{"compound": "an adlayer of NO on Al-terminated θ-CuAl2(001)", "system": "1.46 nm² cell", "method": "RPBE//rev-vdW-DF2", "remark": "not checked against measurements; at best metastable in rev-vdW-DF2", "mean adsorption energy per adsorbate (negative if bound) (0.7 per nm²) [eV]": -2.67}
{"compound": "layer of surface-bound CH3 on (021)-oriented ZrSi2 with silicon termination (unit cell with c < a < b)", "system": "0.92 nm² cell", "method": "rev-vdW-DF2", "remark": "not checked against measurements; the surface itself rearranges", "mean adsorption energy per adsorbate (negative if bound) (8.7 per nm²) [eV]": -2.17}